First-principles data

BLYP gives orthorhombic WNb (Cmmm) a N(E) within ~0.2 eV of E_F of 0.652 states/eV per atom and a mean Fermi velocity ⟨v_F⟩ of 7.344 10⁵ m/s.
DFT (r2SCAN) predicts that Au3In (Pm-3m) has a N(E) within ~0.2 eV of E_F of 0.290 states/eV per atom, a mean Fermi velocity ⟨v_F⟩ of 13.07 10⁵ m/s, an isotropically averaged Drude plasma energy of 8.512 eV and a directionally averaged resistivity–mean free path product of 8.952 10⁻¹⁶ Ω m².
DFT (PBEsol) predicts that orthorhombic AgPdO₂ (Pmmm) (+1% equibiaxial strain in (001)) has a N(E) within ~0.2 eV of E_F of 0.402 states/eV per atom, a mean Fermi velocity ⟨v_F⟩ of 3.404 10⁵ m/s, a strain energy of 1.183 meV atom⁻¹ and an average in-plane stress (tensile positive) of 1.467 GPa.
LDA (VWN) gives SrPdAuSi2 (I-4m2) (-2.4% uniaxial strain along [110]) a N(E) within ~0.2 eV of E_F of 0.462 states/eV per atom.